compound  symmetry  functional  compression modulus [GPa]
CaCu5-type ThNi5  -  DFT (r2SCAN)  173
ScTh2PN2S  R3m  DFT (r2SCAN)  117
Ta4Nb2Mn7  R-3m  DFT (r2SCAN)  133
Nb4GaC3  P63/mmc  DFT (r2SCAN)  231
BaHg3Sc2Ru2O12  Pn-3  r2SCAN+rVV10  183
Al2ZrO5  P-1  DFT (r2SCAN)  172
Zr3Si  I-4  DFT (r2SCAN)  116
Li2MgTi3Sb2Te3  P63mc  DFT (r2SCAN)  43
SrMn3O4  P63mc  r2SCAN+U  98
NaZnFeO3  Cc  DFT (r2SCAN)  99
SrCdI4  Cmcm  r2SCAN+rVV10  14
Sc3Ni20P6  Fm-3m  DFT (r2SCAN)  199
ScNi4Be8  I4/mmm  DFT (r2SCAN)  143
Be13Si3B6C2  P-4m2  DFT (r2SCAN)  172
Na-ordered γ-NaCo2O4  -  r2SCAN+U  100
ordered In0.5Ga0.5Sb  C2/m  r2SCAN+rVV10  45